r²SCAN gives Ca4MgPd5 [P4/mmm] a Drude plasma frequency of 4.84 eV, a v_F,rms of 7.29 ×10⁵ m/s, an interconnect figure of merit ρλ of 16.5 ×10⁻¹⁶ Ω m², a minimum plasma frequency of 4.62 eV, a largest principal plasma frequency of 4.95 eV and a ρ × λ (best axis) of 15.0 ×10⁻¹⁶ Ω m².

r²SCAN gives HfTcSn [I4/mmm] a Drude plasma frequency of 2.18 eV, a v_F,rms of 2.99 ×10⁵ m/s, an interconnect figure of merit ρλ of 35.3 ×10⁻¹⁶ Ω m², a minimum plasma frequency of 1.05 eV, a largest principal plasma frequency of 2.57 eV and a ρ × λ (best axis) of 26.4 ×10⁻¹⁶ Ω m².

r²SCAN gives Pd4SnTe [Cmcm] a Drude plasma frequency of 3.42 eV, a v_F,rms of 5.08 ×10⁵ m/s, an interconnect figure of merit ρλ of 22.9 ×10⁻¹⁶ Ω m², a minimum plasma frequency of 3.25 eV, a largest principal plasma frequency of 3.61 eV and a ρ × λ (best axis) of 21.9 ×10⁻¹⁶ Ω m².

r²SCAN gives Mo2Ru5SiB2 [P4/mbm] a Drude plasma frequency of 3.32 eV, a v_F,rms of 3.16 ×10⁵ m/s, an interconnect figure of merit ρλ of 15.5 ×10⁻¹⁶ Ω m², a minimum plasma frequency of 2.40 eV, a largest principal plasma frequency of 4.65 eV and a ρ × λ (best axis) of 8.35 ×10⁻¹⁶ Ω m².